With r2SCAN+rVV10 on r2SCAN geometries, we obtain for interstitial Ni in amorphous As2Se3 (averaged over the lowest-energy site in each cell) (remark: not checked against measurements; a learned potential made the glass; the guest binds to a flaw of the glass in some cells; charge or spin leaves the guest in some cells; inside a band) a (+3/+2) CTL above the VBM of -0.13 eV.